| Crystal | Symmetry | Functional | Surface energy per unit area [J/m^2] |
|---|---|---|---|
| Ag16In15S16SbSe16(20-3) | C2 | r²SCAN | 0.37 |
| NaSe2Y(10-14) | R-3m | r2SCAN+rVV10 | 0.55 |